According to r2SCAN+rVV10, BSTa (P-3m1, #164) has an absorption of a small sphere in water (400 to 700 nm) of 12 μm²/μm³ and an absorption of a small sphere in water (700 to 1350 nm) of 6.4 μm²/μm³.
According to DFT-r2SCAN, Ag2Ca2Ge (C2/c, #15) has an absorption of a small sphere in water (400 to 700 nm) of 21 μm²/μm³ and an absorption of a small sphere in water (700 to 1350 nm) of 4.2 μm²/μm³.
According to DFT-r2SCAN, Cu2HfZn (Fm-3m, #225) has an absorption of a small sphere in water (400 to 700 nm) of 19 μm²/μm³ and an absorption of a small sphere in water (700 to 1350 nm) of 5.9 μm²/μm³.
At the DFT-r2SCAN level, GaSiSr (P6_3/mmc, #194) shows an absorption of a small sphere in water (400 to 700 nm) of 12 μm²/μm³ and an absorption of a small sphere in water (700 to 1350 nm) of 11 μm²/μm³.
According to r2SCAN+rVV10, LaSbTe (I4/mmm) has an absorption of a small sphere in water (400 to 700 nm) of 14 μm²/μm³ and an absorption of a small sphere in water (700 to 1350 nm) of 9.5 μm²/μm³.
At the DFT-r2SCAN level, HfNi2Ti (P2_1/m, #11) shows an absorption of a small sphere in water (400 to 700 nm) of 13 μm²/μm³ and an absorption of a small sphere in water (700 to 1350 nm) of 4.6 μm²/μm³.
According to DFT-r2SCAN, Sc2Ni2Rh4C (I4/mmm) has an absorption of a small sphere in water (400 to 700 nm) of 12 μm²/μm³ and an absorption of a small sphere in water (700 to 1350 nm) of 3.9 μm²/μm³.
At the DFT-r2SCAN level, Al2Pt3Sr (P6/mmm, #191) shows an absorption of a small sphere in water (400 to 700 nm) of 25 μm²/μm³ and an absorption of a small sphere in water (700 to 1350 nm) of 4.0 μm²/μm³.
According to DFT-r2SCAN, La3NiIn5 (P-62m) has an absorption of a small sphere in water (400 to 700 nm) of 15 μm²/μm³ and an absorption of a small sphere in water (700 to 1350 nm) of 4.4 μm²/μm³.
According to DFT-r2SCAN, Rh2Sn (Pnma, #62) has an absorption of a small sphere in water (400 to 700 nm) of 17 μm²/μm³ and an absorption of a small sphere in water (700 to 1350 nm) of 3.6 μm²/μm³.
At the r2SCAN+rVV10 level, Bi2Ca2Sn (P6_3/mmc, #194) shows an absorption of a small sphere in water (400 to 700 nm) of 17 μm²/μm³ and an absorption of a small sphere in water (700 to 1350 nm) of 4.6 μm²/μm³.
At the DFT-r2SCAN level, Re3Tc (P6_3/mmc, #194) shows an absorption of a small sphere in water (400 to 700 nm) of 8.9 μm²/μm³ and an absorption of a small sphere in water (700 to 1350 nm) of 4.1 μm²/μm³.
At the DFT-r2SCAN level, NbNiP2 (P63/mmc) shows an absorption of a small sphere in water (400 to 700 nm) of 13 μm²/μm³ and an absorption of a small sphere in water (700 to 1350 nm) of 6.4 μm²/μm³.
At the DFT-r2SCAN level, CoGe2MnSc (I-4m2, #119) shows an absorption of a small sphere in water (400 to 700 nm) of 16 μm²/μm³ and an absorption of a small sphere in water (700 to 1350 nm) of 5.7 μm²/μm³.
According to DFT-r2SCAN, AgAl3Sc4 (I4/mmm, #139) has an absorption of a small sphere in water (400 to 700 nm) of 17 μm²/μm³ and an absorption of a small sphere in water (700 to 1350 nm) of 3.9 μm²/μm³.
At the r2SCAN+rVV10 level, Pd2RhTe6 (P-31m, #162) shows an absorption of a small sphere in water (400 to 700 nm) of 15 μm²/μm³ and an absorption of a small sphere in water (700 to 1350 nm) of 4.0 μm²/μm³.
According to DFT-r2SCAN, CHfInZr2 (P4/mmm, #123) has an absorption of a small sphere in water (400 to 700 nm) of 7.5 μm²/μm³ and an absorption of a small sphere in water (700 to 1350 nm) of 5.0 μm²/μm³.
According to DFT-r2SCAN, Nb6RhGa (Pm-3) has an absorption of a small sphere in water (400 to 700 nm) of 11 μm²/μm³ and an absorption of a small sphere in water (700 to 1350 nm) of 2.5 μm²/μm³.
At the DFT-r2SCAN level, C2OSc6 (C2/m, #12) shows an absorption of a small sphere in water (400 to 700 nm) of 22 μm²/μm³ and an absorption of a small sphere in water (700 to 1350 nm) of 8.4 μm²/μm³.
According to DFT-r2SCAN, Al6Au2Pt (Immm, #71) has an absorption of a small sphere in water (400 to 700 nm) of 34 μm²/μm³ and an absorption of a small sphere in water (700 to 1350 nm) of 1.4 μm²/μm³.
According to DFT-r2SCAN, Ag2In2Mg (Pmmn, #59) has an absorption of a small sphere in water (400 to 700 nm) of 12 μm²/μm³ and an absorption of a small sphere in water (700 to 1350 nm) of 4.4 μm²/μm³.
At the r2SCAN+rVV10 level, BiSn4Te3 (I4/mmm, #139) shows an absorption of a small sphere in water (400 to 700 nm) of 7.8 μm²/μm³ and an absorption of a small sphere in water (700 to 1350 nm) of 2.2 μm²/μm³.
At the DFT-r2SCAN level, Ge2Ir (Cmce, #64) shows an absorption of a small sphere in water (400 to 700 nm) of 14 μm²/μm³ and an absorption of a small sphere in water (700 to 1350 nm) of 6.1 μm²/μm³.
According to DFT-r2SCAN, Ag2InMgS4 (I-4, #82) has an absorption of a small sphere in water (400 to 700 nm) of 2.8 μm²/μm³ and an absorption of a small sphere in water (700 to 1350 nm) of 12 μm²/μm³.